Calculated properties

formula & symmetry & case & method & remark & density of states at the Fermi energy [states/eV per atom] \\
\hline
Y-Nb compound YNb & Pm3̄m & - & PBE & doubtful & 2.097 \\
SnGe & F-43m & at 4.5 GPa & PBE & - & 0.016 \\